Within r2SCAN+rVV10, a neutral Nb-on-vanadium antisite (Nb_V) in TaNb2VN4 (P-6m2) (32-atom cell) is found to have a density of states N(E) averaged over approximately EF ± 0.4 eV of 0.128 states/eV per atom. Within r2SCAN+rVV10, MgIrCoAl (F-43m) is found to have a density of states N(E) averaged over approximately EF ± 0.4 eV of 0.486 states/eV per atom. Within r2SCAN+D3(BJ), BiSbTe3 (R3m) is found to have a volume of 33.8 Å3/atom. As incorporated on the Sb sublattice (As_Sb) (5-fold site) in La2Pd4AgSb3 (C222) (1 in 9) was studied in DFT-r2SCAN, where its cell length a equals 6.470 Å, its b-axis lattice constant equals 6.459 Å, its lattice parameter c equals 10.56 Å, its doped-site bond distance d_avg, averaged over the 5 nearest neighbours equals 2.510 Å and its volume change per atom equals -1.260 %. Within DFT-HSE06, Sn incorporated on the In sublattice (Sn_In) in Mg6In2N (P4/mmm) (1 in 8) is found to have a density of states N(E) averaged over approximately EF ± 0.4 eV of 0.271 states/eV per atom. A neutral Si-site vacancy (V_Si) in Sc4SiAsS2 (P2/m) (32-atom cell, from the pure elements) was studied in DFT (LDA) (remark: doubtful: it includes the strain energy of another functional's geometry), where its E_f equals 1.86 eV. La incorporated on the Sr sublattice (La_Sr) (12-fold site) in Sr3Pt4Ge2 (C2/m) (1 in 9) was studied in DFT-r2SCAN, where its density of states N(E) averaged over approximately EF ± 0.4 eV equals 0.406 states/eV per atom. Within DFT-r2SCAN, Au8CuSn2 (C2/m) is found to have a formation energy of -0.02 eV per atom. Within SCAN, H2MgHgO2F2 (Pm) is found to have a CBM effective mass of 0.46 m_0. Within DFT-r2SCAN, Fe incorporated on the Mn sublattice (Fe_Mn) in MnNiCu2 (I4/mmm) (1 in 9) is found to have an energy of substitution of 0.54 eV. Within DFT-HSE06, Si incorporated on the Sn sublattice (Si_Sn) in VPd9Sn2 (P4/mmm) (1 in 4) (remark: doubtful) is found to have an energy of substitution of 0.79 eV. Within DFT-PBEsol, a (100)-oriented ScIn4N5 surface (I4/m) (3.6 Å film) is found to have a surface energy of 1.27 J m-2.